Simulation summary

AsSBr (space group P21/m, monoclinic), 2D form, 3 layers thick by DFT-LDA => E_vac − E_CBM 5.05 eV
InGeS3, tellurium substituting for sulfur in a sheet, x_Te = 4.17% by DFT (PBEsol) (remark: doubtful) => E_vac − E_CBM 4.57 eV
GeAsSe (space group C2/m), sheet, 1 layer by r2SCAN+D3(BJ) => E_vac − E_CBM 4.04 eV
BaNbRhO6 (space group P312), (11-20) surface, 7.9 Å film by r2SCAN meta-GGA => E_vac − E_CBM 5.61 eV
CdClI, 2D form by DFT-LDA => E_vac − E_CBM 3.42 eV
GeSiN2O(010) (space group Cc, monoclinic), film 8.5 angstroms in thickness by r2SCAN meta-GGA => E_vac − E_CBM 3.97 eV
Ag2TlAsS4 (space group I222), (010) surface, 6.8 Å film by DFT (PBEsol) => E_vac − E_CBM 4.05 eV
Rb2ZrBr6, film, in (111) orientation,, thickness: approx. 12 Å, indexing: ordered cell, substitution: K for outermost Rb by r2SCAN meta-GGA => E_vac − E_CBM 3.58 eV
BiSF, oxygen substituting for sulfur in a sheet, x_O = 14.3% by MS0 (remark: doubtful) => E_vac − E_CBM 5.03 eV
ordered Sr0.8Ca0.2O(110) (space group I4/m, tetragonal), film 16.9 angstroms in thickness by HSE06 hybrid DFT => E_vac − E_CBM 0.86 eV
GaAl3BAs5(11-20) (space group R3m, rhombohedral), film 3.9 angstroms in thickness by HSE06 hybrid DFT => E_vac − E_CBM 3.61 eV
zinc selenide(001) (space group P42/mnm, tetragonal), film 12.0 angstroms in thickness by HSEsol => E_vac − E_CBM 3.54 eV; vs expt.: ZnSe (F-43m): electron affinity 4.09 eV (300 K)